Computed values

According to PBE+D3(BJ), In2SeS (space group P-6m2) has a hole eff. mass (directional harmonic avg.) of 0.178 m_0, a Voigt–Reuss–Hill shear modulus of 15.09 GPa, an E$_{VRH}$ of 38.48 GPa, a c$_{11}$ of 68.01 GPa and a c$_{12}$ of 22.94 GPa.
At the PBE+D3(BJ) level, Sn3S4Se2 (space group P3m1) shows a hole eff. mass (directional harmonic avg.) of 0.684 m_0.
According to GFN1-xTB (tight binding), Mo4Se7Te (space group Cm) (+2% uniaxial strain along [001]) has a hole eff. mass (directional harmonic avg.) of 2.310 m_0.
At the r2SCAN level, Pb$_2$ZrSnO$_6$ (space group Pmm2) shows a hole eff. mass (directional harmonic avg.) of 0.652 m_0.